{"formula": "bare Cu(111)", "case": "trichloro(cyclopentadienyl)hafnium adsorbed, 0.88 nm² cell", "xc": "r2SCAN+rVV10", "closest approach of the molecule's Hf to any surface Cu atom [Å]": 2.65, "closest approach of the molecule's Cl to any surface Cu atom [Å]": 2.46, "maximum Hf-Cl bond strain in the molecule on adsorption [%]": 10, "net Bader charge on the adsorbed molecule [e]": -0.16}